[RPBE on rescaled r2SCAN geometries] added hydrogen atom in amorphous Ru72B28, one cell, deepest site, neighbors: Ru (1.81 Å), Ru (1.88 Å), Ru (1.93 Å), Ru (2.16 Å), ZPE excluded (remark: the same calculation in r2SCAN missed its lab check on diffusion barriers; a learned potential made the glass): E_sol (most stable site, per atom, vs. H2 gas) = 0.15 eV
[PBEsol on rescaled r2SCAN geometries] added sulfur atom in amorphous TiN, one cell, most favorable site, Ti–2.43/2.46/2.47/2.48/2.52/2.59 Å, ZPE neglected (remark: not checked against measurements; a site's energy may be too low, if the glass itself settled; a most stable site has a host atom moved to another place, and a lower one may have been missed; a learned potential made the glass): incorporation energy per atom at the most stable site (triplet S2 gas reference) = -3.18 eV
[RPBE on rescaled r2SCAN geometries] added oxygen atom in amorphous Ta50Si20N30, one cell, deepest site, neighbors: Ta (2.09 Å), Ta (2.11 Å), Ta (2.15 Å), Ta (2.20 Å), ZPE excluded (remark: not checked against measurements; the glass itself settled at a site, which makes this unsure; a site's energy may be too low, if the glass itself settled; a most stable site has a host atom moved to another place, and a lower one may have been missed; a learned potential made the glass): incorporation energy per atom at the most stable site (triplet O2 gas reference) = -3.11 eV
[PBEsol on rescaled r2SCAN geometries] added hydrogen atom in amorphous TaC, one cell, deepest site, neighbors: Ta (2.04 Å), Ta (2.08 Å), Ta (2.22 Å), Ta (2.48 Å), ZPE excluded (remark: not checked against measurements; the glass itself settled at a site, which makes this unsure; a learned potential made the glass): E_sol (most stable site, per atom, vs. H2 gas) = -0.59 eV
[RPBE on rescaled r2SCAN geometries] added nitrogen atom in amorphous W2C, one supercell, lowest-energy site, W at 2.05, 2.05, 2.06, 2.09 and 2.13 Å, without ZPE (remark: not checked against measurements; a learned potential made the glass): E_sol (most stable site, per atom, vs. N2 gas) = -0.73 eV
[PBEsol on rescaled r2SCAN geometries] added argon atom in amorphous MoN, in one cell, at the most stable site, with nearby atoms N 2.45, N 2.64, Mo 2.68, N 2.71, Mo 2.72, N 2.79, Mo 3.03, Mo 3.08, Mo 3.14, Mo 3.35, Mo 3.37, Mo 3.42 Å away, without zero-point energy (remark: not checked against measurements; a site's energy may be too low, if the glass itself settled; a most stable site has a host atom moved to another place, and a lower one may have been missed; a learned potential made the glass): incorporation energy at the most stable site per atom, relative to Ar gas = 4.02 eV
[r2SCAN meta-GGA] added chlorine atom in amorphous Ta4N5, one cell, deepest site, neighbors: Ta (2.43 Å), Ta (2.57 Å), Ta (2.72 Å), Ta (3.11 Å), ZPE excluded (remark: not checked against measurements; a cell of the glass isn't fully settled; a most stable site has a host atom moved to another place, and a lower one may have been missed; a learned potential made the glass): E_sol (most stable site, per atom, vs. Cl2 gas) = -1.03 eV
[r2SCAN meta-GGA] added carbon atom in amorphous Ru80P20, one cell, most favorable site, Ru–2.00/2.01/2.02/2.08/2.10/2.24 Å, ZPE neglected (remark: not checked against measurements; a learned potential made the glass): solution energy per atom at the lowest-energy site, referenced to diamond = 0.51 eV